When CaMgAgLa (Imm2) is calculated with DFT-LDA (remark: doubtful: it includes the strain energy of another functional's geometry), the energy relative to the composition-weighted average of CaMg₂La and CaAg₂La in their Fm-3m forms is 39.66 meV atom⁻¹.